Simulation summary

Q: What does HSE06 give for CrTiO3 (space group #1)?
A: The ion-clamped dielectric constant is 5.96, the RI is 2.44, the birefringence is 0.146, the below-bandgap Fresnel reflectance is 0.175 and the electronic polarisability is 7.62 Å³ per formula unit.

Task: estimate the r2SCAN result for Ag4CdSi2S7 (space group #9).
Answer: ion-clamped dielectric constant 5.95, phonon contribution to the static permittivity 3.52, RI 2.44, birefringence 0.086, below-bandgap Fresnel reflectance 0.175 and electronic polarisability 45.3 Å³ per formula unit

Task: estimate the HSE06 result for CaMnSi (space group #129).
Answer: ion-clamped dielectric constant 15.7, RI 3.96, birefringence 0.590, below-bandgap Fresnel reflectance 0.357 and electronic polarisability 12.3 Å³ per formula unit

Q: What does r2SCAN and r2SCAN+rVV10 give for MgGa2Te2Se2 (space group #1)?
A: The ion-clamped dielectric constant is 6.88, the phonon contribution to the static permittivity is 2.77, the RI is 2.62, the birefringence is 0.123, the below-bandgap Fresnel reflectance is 0.201 and the electronic polarisability is 31.5 Å³ per formula unit.

Task: estimate the HSE06 result for ZnIn2Te2Se2 (space group C2).
Answer: ion-clamped dielectric constant 7.47, RI 2.73, birefringence 0.121, below-bandgap Fresnel reflectance 0.216 and electronic polarisability 34.5 Å³ per formula unit

Task: estimate the r2SCAN+rVV10 and PBEsol result for SrGdCuSe3 (space group Pnma).
Answer: ion-clamped dielectric constant 8.09, phonon contribution to the static permittivity 7.39, RI 2.84, birefringence 0.237, below-bandgap Fresnel reflectance 0.230 and electronic polarisability 24.6 Å³ per formula unit

Q: What does r2SCAN give for SmSF (space group #129)?
A: The ion-clamped dielectric constant is 5.37, the phonon contribution to the static permittivity is 9.61, the RI is 2.32, the birefringence is 0.281, the below-bandgap Fresnel reflectance is 0.158 and the electronic polarisability is 7.31 Å³ per formula unit.

Q: What does r2SCAN give for NaSO2 (space group #13)?
A: The ion-clamped dielectric constant is 2.84, the phonon contribution to the static permittivity is 3.30, the RI is 1.68, the birefringence is 0.306, the below-bandgap Fresnel reflectance is 0.065 and the electronic polarisability is 5.36 Å³ per formula unit.